Simulation summary

## o-phase Hf₀.₅Zr₀.₅O₂(100) on an amorphous SiO₂ layer, Zr atom (bonded to 6 O at 1.99 to 2.20 Å; 2.4 Å from the defect's centre; 3.8 Å into the orthorhombic Hf0.5Zr0.5O2 from the interface) at an O vacancy (charge +2; 3.0 Å into the orthorhombic Hf0.5Zr0.5O2 from the interface) in a stack
HSE results
remark: one small model of the interface; the alloy is an ordered stand-in
q_Zr (IAO, ground state): 1.59 e

## amorphous ZrO2 on amorphous Al2O3, Zr atom (bonded to 6 O at 2.02 to 2.32 Å; 2.4 Å from the defect's centre; 5.0 Å into the amorphous ZrO2 from the interface) at an O vacancy (charge +1; spin moment 1 μB; 3.1 Å into the amorphous ZrO2 from the interface) in a stack
HSE results
remark: one small model of the interface; includes a wider rearrangement of the stack
q_Zr (IAO, ground state): 1.59 e